DFT results

GaAlN2 (Cm), +2.4% biaxial strain in the (001) plane by SevenNet-l3i5 (machine-learned potential) -> total energy per atom referenced to zero strain 13.15 meV atom⁻¹, direction-averaged in-plane stress σip (positive for tension) 7.671 GPa
SnGe (R-3m), -3% biaxial strain in the (11-20) plane by GFN1-xTB (tight binding) -> total energy per atom referenced to zero strain 8.893 meV atom⁻¹, direction-averaged in-plane stress σip (positive for tension) -1.632 GPa
WS2, sheet, +1.5% biaxial strain in its plane by GFN1-xTB (tight binding) -> total energy per atom referenced to zero strain 5.654 meV atom⁻¹, mean in-plane stress (σxx + σyy)/2 (negative in compression) 1.976 N/m
R8 Si (R-3), +1% biaxial strain in the (0001) plane by PBEsol -> total energy per atom referenced to zero strain 2.299 meV atom⁻¹, direction-averaged in-plane stress σip (positive for tension) 1.984 GPa
tungsten ditelluride (WTe2), 2D sheet, +0.8% biaxial strain in its plane by LAK -> total energy per atom referenced to zero strain 1.526 meV atom⁻¹, mean in-plane stress (σxx + σyy)/2 (negative in compression) 0.834 N/m
AlBN2 (P-4m2, tetragonal), +1% biaxial strain in the (100) plane by PBEsol+D3 -> total energy per atom referenced to zero strain 3.312 meV atom⁻¹, direction-averaged in-plane stress σip (positive for tension) 6.551 GPa
BiSbSeTe2 (Cm), +1.5% biaxial strain in the (001) plane by PBE+D3(BJ) -> total energy per atom referenced to zero strain 2.331 meV atom⁻¹, direction-averaged in-plane stress σip (positive for tension) 0.844 GPa
Al3AsSb2 (P3m1, trigonal), +3% uniaxial strain along [11-20] by PBE -> total energy per atom referenced to zero strain 5.969 meV atom⁻¹, stress along the uniaxial loading direction (positive for tension) 2.228 GPa
β-silver aluminate, +2.4% biaxial strain in the (010) plane by PBEsol -> total energy per atom referenced to zero strain 6.042 meV atom⁻¹, direction-averaged in-plane stress σip (positive for tension) 3.356 GPa
Ni4ZrCe (F-43m, cubic), +1% uniaxial strain along [111] by SevenNet-0 (machine-learned potential) -> total energy per atom referenced to zero strain 0.458 meV atom⁻¹, stress along the uniaxial loading direction (positive for tension) 0.997 GPa
ordered In0.5Ga0.5Te (I222, orthorhombic), +1.5% uniaxial strain along [100] by PBE -> total energy per atom referenced to zero strain 0.954 meV atom⁻¹, stress along the uniaxial loading direction (positive for tension) 0.726 GPa
ordered Mg0.5Zn0.5O (P-4m2, tetragonal), -1.5% biaxial strain in the (001) plane by r2SCAN -> total energy per atom referenced to zero strain 1.824 meV atom⁻¹, direction-averaged in-plane stress σip (positive for tension) -1.689 GPa
CdI2, sheet, -1.5% biaxial strain in its plane by PBEsol+D3 -> total energy per atom referenced to zero strain 3.229 meV atom⁻¹, mean in-plane stress (σxx + σyy)/2 (negative in compression) -0.714 N/m
NiPdGeSi (Pm, monoclinic), -3% uniaxial strain along [100], other dimensions held by PET-OMat-S (machine-learned potential) -> total energy per atom referenced to zero strain 8.608 meV atom⁻¹, stress along the uniaxial loading direction (positive for tension) -6.660 GPa
cubic silver tantalate, +3% biaxial strain in the (001) plane by PET-OMat-S (machine-learned potential) -> total energy per atom referenced to zero strain 29.66 meV atom⁻¹, direction-averaged in-plane stress σip (positive for tension) 11.65 GPa
ordered Ge0.8Si0.2 (Imma, orthorhombic), -2.25% biaxial strain in the (010) plane by PBEsol (remark: doubtful) -> total energy per atom referenced to zero strain 12.29 meV atom⁻¹